Task: estimate the HISS result for a Nb-for-Ti substitution in orthorhombic TiNi2Cu (space group Pmmn) (1/8 substitution).
Answer: average DOS within approximately ±0.4 eV of the Fermi level 0.326 states/eV per atom

Task: estimate the HSE06 hybrid DFT result for a neutral Sc antisite on the Pt site in tetragonal BaSc2Pt2 (space group I4/mmm) (simulation box of 25 atoms).
Answer: average DOS within approximately ±0.4 eV of the Fermi level 0.732 states/eV per atom

Task: estimate the r2SCAN meta-GGA result for rhombohedral Ba2CaAu (space group R3m).
Answer: average DOS within approximately ±0.4 eV of the Fermi level 1.057 states/eV per atom

Task: estimate the DFT (PBEsol) result for a Cd-for-Ag substitution in rhombohedral Ba4Ag2Ga (space group R-3m) (1/8 substitution).
Answer: average DOS within approximately ±0.4 eV of the Fermi level 0.814 states/eV per atom